Within MACE-MPA-0 (machine-learned potential), FeIr5(010) [Cm] (8.1 Å slab) is found to have a surface energy of 2.71 J/m².
SrMg2PtIn(100) [I4mm] (10.9 Å slab) was studied in LDA (remark: doubtful: it includes the strain energy of another functional's geometry), where its surface energy equals 1.02 J/m².
ZrTaC2(010) [Pmmn] (6.8 Å slab) was studied in mBEEF, where its surface energy equals 1.33 J/m².
Within PET-OMAD-S (machine-learned potential), SnGe4S4Te(11-20) [R3m] (3.9 Å slab) is found to have a surface energy of 0.22 J/m².
Within GGA-PBEsol, the (10-11) surface of Ba2SH2 [P-3m1] (10.2 Å film) is found to have a surface energy of 0.71 J/m².
BaAl2Ti2O8(10-11) [P-3] (12.3 Å slab) was studied in GGA-PBEsol, where its surface energy equals 0.79 J/m².
The (001) surface of Hf4TiN4 [I4/m] (6.8 Å film) was studied in GGA-PBEsol, where its surface energy equals 1.76 J/m².
L21 MnRh2Al(110) (6.3 Å slab) was studied in HISS (remark: doubtful: it includes the strain energy of another functional's geometry), where its surface energy equals 2.10 J/m².
K2NiO2(110) [I4/mmm] (11.1 Å slab) was studied in r²SCAN, where its surface energy equals 0.24 J/m².
SrSiO3(010) [Pna2_1] (16.9 Å slab) was studied in rigid-ion Morse (force field), where its surface energy equals 0.53 J/m².
The (100) surface of AuAg4Al [Cmmm] (7.8 Å film) was studied in r²SCAN+SOC, where its surface energy equals 1.10 J/m².
The (100) surface of Sr3As2 [Immm] (11.4 Å film) was studied in HISS (remark: doubtful: it includes the strain energy of another functional's geometry), where its surface energy equals 0.80 J/m².
Within mBEEF, Fr2Zn2Te3(010) [C2/m] (6.7 Å slab) (remark: doubtful: it includes the strain energy of another functional's geometry) is found to have a surface energy of 0.13 J/m².
Pd4Cu3Al2(10-11) [P-3m1] (9.9 Å slab) was studied in HSE (remark: doubtful: it includes the strain energy of another functional's geometry), where its surface energy equals 1.84 J/m².
The (010) surface of MgNiSi [Pnma] (4.0 Å film) was studied in GGA-PBEsol, where its surface energy equals 1.43 J/m².
Na3Sr3Sb2Bi(10-10) [P-62m] (7.1 Å slab) was studied in MS1 (remark: doubtful: it includes the strain energy of another functional's geometry), where its surface energy equals 0.64 J/m².